Simulation summary

According to N12, a neutral lanthanum-on-indium antisite defect (La_In) in hexagonal InLaSr (No. 194) (36-atom host supercell, chemical potentials taken from the elemental phases) (remark: doubtful: it includes the strain energy of another functional's geometry) has a defect formation enthalpy ΔH_f of 2.71 eV. According to TM, trigonal PtSn2TiSe8 (No. 156) has a calculated ε(lowest unoccupied) − ε(highest occupied) of 0.000 eV.